Computed values

According to a mean-field microkinetic model on r²SCAN+rVV10//rev-vdW-DF2 (worse than guessing on published processes), thermal ALD of MoSi$_2$ films on a (10$\bar{1}$1)-oriented, Si-terminated hexagonal MoSi$_2$ substrate by successive exposures to MoOCl$_4$ and SiH$_3$CH$_3$ (doses: 10 Pa for 2 s then 100 Pa for 10 s, with 5 s purges) (remark: this model missed its lab check; some by-products' volatility is assumed; saturation is unsure, as dense layers rebuild the surface; no growth of MoSi2, with solid SiO2 favoured; that may be false, as this functional puts deposition too far uphill; not yet steady) has a net Mo growth per cycle (200 °C) of -0.040 atoms/nm² and a net Si growth per cycle (200 °C) of -0.16 atoms/nm².